{"formula": "SnPb₃SeTe₃", "sg": "No. 160", "xc": "LDA", "volume [Å³ per atom]": 30.4}
{"formula": "CdHgSSe", "sg": "No. 8", "xc": "Stillinger-Weber (force field)", "lowest optical phonon at the zone centre (negative if imaginary) [cm⁻¹]": 57.16}
{"formula": "EuNi4Sb2", "sg": "I4/mcm", "xc": "HSE12s", "magnetic moment [μB per atom]": 1.12}
{"formula": "C8H28F6N2O4V2", "sg": "P-1", "case": "at 2 GPa", "xc": "HSE06+D3(BJ)", "calculated band gap [eV]": 4.52}
{"formula": "NiPtCo", "sg": "No. 156", "case": "+1.5% biaxial strain in the (11-20) plane", "xc": "PET-OMat-S (machine-learned potential)", "volume [Å³ per atom]": 13.0}
{"formula": "PbCuLa₃Se₇", "sg": "No. 173", "xc": "PET-OMat-S (machine-learned potential)", "bulk modulus [GPa]": 43}
{"formula": "NiPtBa₂O₆", "sg": "No. 225", "xc": "PBEsol+SOC", "density of states within about 0.2 eV of the Fermi level [states/eV per atom]": 0.739, "largest spin moment on one atom [μB]": 1.596, "largest orbital moment on one atom, in size [μB]": 0.149}
{"formula": "trisodium hexafluoroaluminate", "sg": "No. 139", "xc": "rSCAN", "remark": "doubtful", "hole mass (harmonic mean over directions) [m_e]": 5.550}
{"formula": "C₁₂H₁₁Cl₃CoN₆", "sg": "No. 2", "case": "at 1 GPa", "xc": "RS-DDH", "calculated band gap [eV]": 4.85}
{"formula": "C₆H₁₁F₆N₂P", "sg": "No. 14", "case": "at 2 GPa", "xc": "HSE06+D3(BJ)", "electron effective mass [electron masses]": 3.16}
{"formula": "CrB-type scandium monosilicide", "case": "at 8 GPa", "xc": "PBEsol", "density of states within about 0.2 eV of the Fermi level [states/eV per atom]": 0.499, "mean Fermi velocity [10⁵ m/s]": 4.423}
{"formula": "C₈H₆N₂O₂Se₄", "sg": "No. 2", "xc": "r²SCAN+D3(BJ)-ATM", "remark": "doubtful", "electron effective mass [electron masses]": 0.70}